Simulation summary

- Fr2CaZnI6 (P-3m1): PBEsol volume per atom 41.2 A^3/atom
- LiAgIn2Te4 (I-4): PBEsol volume per atom 32.7 A^3/atom
- Nb2MoRu (Fm-3m): r2SCAN+rVV10+SOC volume per atom 16.1 A^3/atom
- TiSeTe (P-3m1): r2SCAN+rVV10 volume per atom 24.5 A^3/atom